lithium iron fluoride Li5Fe3F12 (P1)
functional: r2SCAN+U
volumetric mass density: 3.45 g cm⁻³
decomposition energy (negative if stable): 19 meV per atom

yttrium manganese thorium nitride YMn4Th3N8 (P4/mmm)
functional: DFT (r2SCAN)
volumetric mass density: 9.05 g cm⁻³
decomposition energy (negative if stable): 9 meV per atom
cohesive energy: 5.95 eV atom⁻¹
total DOS at the Fermi energy: 0.13 per eV per atom

manganese palladium germanide MnPdGe (P-62m)
functional: DFT (r2SCAN)
volumetric mass density: 8.42 g cm⁻³
decomposition energy (negative if stable): -28 meV per atom
cohesive energy: 4.14 eV atom⁻¹
total DOS at the Fermi energy: 0.41 per eV per atom

LaOBr (R-3m)
functional: r2SCAN+rVV10
volumetric mass density: 5.35 g cm⁻³
decomposition energy (negative if stable): 125 meV per atom
cohesive energy: 6.06 eV atom⁻¹
experiment: LaOBr (PbFCl type, P4/nmm): density 6.11 g/cm³ (X-ray density from lattice constants, X-ray diffraction)

rubidium manganese arsenide RbMnAs (P4/nmm)
functional: DFT (PBE)
volumetric mass density: 3.55 g cm⁻³
decomposition energy (negative if stable): -43 meV per atom
cohesive energy: 2.90 eV atom⁻¹
total DOS at the Fermi energy: 0.36 per eV per atom

ferruccite (NaBF4) (Cmcm)
functional: DFT (r2SCAN)
volumetric mass density: 2.62 g cm⁻³
decomposition energy (negative if stable): -196 meV per atom
cohesive energy: 4.98 eV atom⁻¹
experiment: density 2.47 g/cm³ (orthorhombic)

Mn5O4F2 (P-4m2)
functional: r2SCAN+U
volumetric mass density: 4.32 g cm⁻³

potassium cobalt selenide KCo2Se2 (I4/mmm)
functional: DFT (r2SCAN)
volumetric mass density: 5.39 g cm⁻³
cohesive energy: 3.53 eV atom⁻¹

europium aluminum hydride EuAl2H8 (P-1)
functional: DFT (r2SCAN)
volumetric mass density: 3.36 g cm⁻³
decomposition energy (negative if stable): 24 meV per atom
cohesive energy: 2.81 eV atom⁻¹

manganese oxide Mn2O3 (R-3)
functional: r2SCAN+U
volumetric mass density: 4.95 g cm⁻³
decomposition energy (negative if stable): -9 meV per atom
total DOS at the Fermi energy: 0.24 per eV per atom
experiment: Mn2O3 (bixbyite, Tl2O3 type, Ia-3): density 5.032 g/cm³ (298 K, X-ray density)

Dy2CrSbO7 (Imma)
functional: r2SCAN+U
volumetric mass density: 7.69 g cm⁻³
decomposition energy (negative if stable): -7 meV per atom

zirconium iron silicide ZrFe4Si2 (Pnnm)
functional: DFT (r2SCAN)
volumetric mass density: 6.55 g cm⁻³
decomposition energy (negative if stable): 11 meV per atom
cohesive energy: 5.22 eV atom⁻¹
total DOS at the Fermi energy: 0.53 per eV per atom
experiment: ZrFe4Si2 (P42/mnm): density 6.63 g/cm³

K-La-Bi compound K3LaBi2 (I-42d)
functional: r2SCAN+rVV10
volumetric mass density: 4.21 g cm⁻³
cohesive energy: 2.69 eV atom⁻¹

NiSeO4 (Cmcm)
functional: r2SCAN+U
volumetric mass density: 4.77 g cm⁻³
decomposition energy (negative if stable): -94 meV per atom
experiment: density 4.808 g/cm³ (NiSO4 type, 298 K, X-ray density, X-ray powder diffraction)

erbium molybdenum carbide Er2Mo2C3 (C2/m)
functional: DFT (r2SCAN)
volumetric mass density: 9.24 g cm⁻³
decomposition energy (negative if stable): -87 meV per atom
total DOS at the Fermi energy: 0.22 per eV per atom

niobium iron boride NbFeB (P-62m)
functional: DFT (PBE)
volumetric mass density: 7.98 g cm⁻³
decomposition energy (negative if stable): -36 meV per atom
cohesive energy: 6.63 eV atom⁻¹
total DOS at the Fermi energy: 0.59 per eV per atom